## IrRhFe6 (space group P4/mmm)
r²SCAN results
G-modulus: 91.3 GPa
Young's modulus E: 240 GPa
Poisson's ratio: 0.31
mass density: 10.3 g/cm^3
bulk modulus: 212 GPa
universal elastic anisotropy index: 0.28